orthorhombic BaHfSe3 [Pnma] by r2SCAN+D3 → average volume per atom 27.6 Å^3/atom
rhombohedral Al3MoO6 [R-3] by HSE06 → E_form -2.78 eV per atom
orthorhombic Zn2CoO3 [Cmc21] by HSE06 → calculated smallest direct band-gap energy Eg,dir 2.20 eV
rhombohedral BiCdF6 [R-3] by r2SCAN → magnetization M 0.00 μB per atom
orthorhombic LiSiBO4 [C2221] by r2SCAN → E_form -2.77 eV per atom
trigonal AlB3O6 [P-31m] by r2SCAN+rVV10 → shear modulus G 71 GPa, elastic modulus 178 GPa
CaSeO4·2H2O [C2/c] by r2SCAN+rVV10 → mass density 2.83 g/cm³, decomposition energy ΔEd (compound minus competing phases) 3 meV atom⁻¹, cohesive energy 4.08 eV per atom [measured: density 2.75 g/cm³ (monoclinic)]
MgGa2SiN4 [Pc] by PBE → mass density 4.56 g/cm³, decomposition energy ΔEd (compound minus competing phases) 26 meV atom⁻¹, cohesive energy 4.82 eV per atom
rhombohedral AgBe2(BO3)F2 [R32] by r2SCAN → magnetization M 0.00 μB per atom
hexagonal NbRhSn [P63/mmc] by PBE → mass density 9.93 g/cm³, cohesive energy 5.65 eV per atom, DOS at EF 0.69 per eV per atom [measured: NbRhSn (AgAsMg type, F-43m): density 9.06 g/cm³ (powder, X-ray density)]
tetragonal Li4SnS4 [I-42m] by r2SCAN+rVV10 → calculated bandgap energy 3.15 eV [measured: Li4SnS4 (orthorhombic, Pnma): band gap 3.54 eV]
trigonal TiVSn [P-3m1] by r2SCAN → E_form -0.27 eV per atom